DFT results

HSE predicts that orthorhombic Cs4AgBr3 (space group Cmmm) has a calculated band gap of 2.61 eV. HSE gives orthorhombic NbNiSb (space group Pnma) a calculated band gap of 0.00 eV. HSE predicts that monoclinic Ag2Hg7P8I6 (space group C2/m) has a calculated band gap of 1.40 eV. r2SCAN+rVV10 predicts that tetragonal Cs2PtO2 (space group I4/mmm) has a calculated band gap of 1.60 eV. HSE gives rhombohedral YbYAl6(BO3)8 (space group R32) a calculated band gap of 3.98 eV. r2SCAN+rVV10 predicts that orthorhombic KCe2Te6 (space group Amm2) has a calculated band gap of 0.00 eV. r²SCAN gives Y4Ni3Pd (space group Pmm2) a calculated band gap of 0.00 eV. r²SCAN gives monoclinic CaAsP (space group Cc) a calculated band gap of 0.69 eV. r²SCAN gives trigonal CoIrSb2 (space group P-3m1) a calculated band gap of 0.00 eV. r²SCAN gives CsHgIrF6 (space group P312) a calculated band gap of 1.16 eV. r²SCAN gives hexagonal Ca3PdGa3Si2 (space group P-62m) a calculated band gap of 0.00 eV. HSE predicts that orthorhombic Ba2Si2Te5 (space group Pna21) has a calculated band gap of 1.94 eV.